DFT-r2SCAN gives Na2ZrSiO5 (P21/c) a number of electrons in occupied 4d states per Zr atom of 1.8, a mean energy of the filled zirconium 4d states measured from the valence band edge of -3.17 eV, a number of electrons in occupied 3p states per Si atom of 0.9, a mean energy of the filled silicon 3p states measured from the valence band edge of -4.07 eV, a number of electrons in occupied 2p states per O atom of 5.1 and a mean energy of the filled oxygen 2p states measured from the valence band edge of -2.31 eV. DFT-r2SCAN gives YPd5Au2 (I4/mmm) a number of electrons in occupied 4d states per Y atom of 1.9, an Y 4d-band center vs. E_F (occupied states) of -2.74 eV, a number of electrons in occupied 4d states per Pd atom of 9.4, a Pd 4d-band center vs. E_F (occupied states) of -2.31 eV, a number of electrons in occupied 5d states per Au atom of 9.7 and an Au 5d-band center vs. E_F (occupied states) of -3.99 eV. DFT-r2SCAN predicts that La3NiPd (C2/m) has a number of electrons in occupied 5d states per La atom of 2.2, a La 5d-band center vs. E_F (occupied states) of -1.65 eV, a number of electrons in occupied 4f states per La atom of 0.2, a La 4f-band center vs. E_F (occupied states) of -1.60 eV, a number of electrons in occupied 3d states per Ni atom of 8.8 and a Ni 3d-band center vs. E_F (occupied states) of -2.04 eV. DFT-r2SCAN gives Gd2Al (Pnma) a number of electrons in occupied 5d states per Gd atom of 2.2, a Gd 5d-band center vs. E_F (occupied states) of -1.29 eV, a number of electrons in occupied 4f states per Gd atom of 7.0, a Gd 4f-band center vs. E_F (occupied states) of -5.27 eV, a number of electrons in occupied 3p states per Al atom of 2.3 and an Al 3p-band center vs. E_F (occupied states) of -1.23 eV. DFT-r2SCAN predicts that L12 LaSn3 (Pm-3m) has a number of electrons in occupied 5p states per Sn atom of 2.4 and a Sn 5p-band center vs. E_F (occupied states) of -2.75 eV. DFT-r2SCAN predicts that Nb2FeRh5 (Pbam) has a number of electrons in occupied 4d states per Nb atom of 4.1, a Nb 4d-band center vs. E_F (occupied states) of -3.25 eV, a number of electrons in occupied 3d states per Fe atom of 6.5, a Fe 3d-band center vs. E_F (occupied states) of -2.92 eV, a number of electrons in occupied 4d states per Rh atom of 8.2 and a Rh 4d-band center vs. E_F (occupied states) of -3.03 eV. r²SCAN+rVV10 predicts that C16H18Br2N2Zn (P21/m) has a number of electrons in occupied 2p states per C atom of 2.8, a mean energy of the filled carbon 2p states measured from the valence band edge of -4.70 eV, a number of electrons in occupied 4p states per Br atom of 5.7 and a mean energy of the filled bromine 4p states measured from the valence band edge of -1.05 eV. DFT-r2SCAN gives La3Ga2Ge2 (C2/m) a number of electrons in occupied 5d states per La atom of 2.1, a La 5d-band center vs. E_F (occupied states) of -1.86 eV, a number of electrons in occupied 4f states per La atom of 0.1, a La 4f-band center vs. E_F (occupied states) of -1.29 eV, a number of electrons in occupied 4s states per Ga atom of 1.0 and a Ga 4s-band center vs. E_F (occupied states) of -6.75 eV. r²SCAN+rVV10 predicts that SrCaBi3 (Pnna) has a number of electrons in occupied 6s states per Bi atom of 1.9, a Bi 6s-band center vs. E_F (occupied states) of -10.72 eV, a number of electrons in occupied 6p states per Bi atom of 3.9 and a Bi 6p-band center vs. E_F (occupied states) of -2.26 eV. DFT-r2SCAN predicts that LaRe4GeSi (Amm2) has a number of electrons in occupied 4s states per Ge atom of 1.3, a Ge 4s-band center vs. E_F (occupied states) of -9.01 eV, a number of electrons in occupied 4p states per Ge atom of 3.0, a Ge 4p-band center vs. E_F (occupied states) of -3.18 eV, a number of electrons in occupied 3p states per Si atom of 2.9 and a Si 3p-band center vs. E_F (occupied states) of -3.36 eV. DFT-r2SCAN predicts that Na2PbP2O7 (P-1) has a number of electrons in occupied 2p states per O atom of 5.0 and a mean energy of the filled oxygen 2p states measured from the valence band edge of -2.77 eV. DFT-r2SCAN gives Co2FeGe (P4/mmm) a number of electrons in occupied 4p states per Ge atom of 3.2 and a Ge 4p-band center vs. E_F (occupied states) of -5.07 eV. r²SCAN+U gives TlCuFeF6 (C2) a number of electrons in occupied 6s states per Tl atom of 1.9, a mean energy of the filled thallium 6s states measured from the valence band edge of -1.41 eV, a number of electrons in occupied 6p states per Tl atom of 0.3, a mean energy of the filled thallium 6p states measured from the valence band edge of -3.14 eV, a number of electrons in occupied 3d states per Cu atom of 9.1 and a mean energy of the filled copper 3d states measured from the valence band edge of -3.08 eV. r²SCAN+rVV10 gives C3H6N4O3 (C2/c) a number of electrons in occupied 2p states per N atom of 4.1 and a mean energy of the filled nitrogen 2p states measured from the valence band edge of -5.09 eV. DFT-r2SCAN gives TiFe3Rh4 (P4/mmm) a number of electrons in occupied 3d states per Ti atom of 2.8, a Ti 3d-band center vs. E_F (occupied states) of -3.05 eV, a number of electrons in occupied 3d states per Fe atom of 6.4, a Fe 3d-band center vs. E_F (occupied states) of -4.08 eV, a number of electrons in occupied 4d states per Rh atom of 8.4 and a Rh 4d-band center vs. E_F (occupied states) of -3.47 eV. DFT-r2SCAN gives Ca2MgNi4P3 (P-4m2) a number of electrons in occupied 3d states per Ni atom of 9.0, a Ni 3d-band center vs. E_F (occupied states) of -2.11 eV, a number of electrons in occupied 3p states per P atom of 4.3 and a P 3p-band center vs. E_F (occupied states) of -4.30 eV.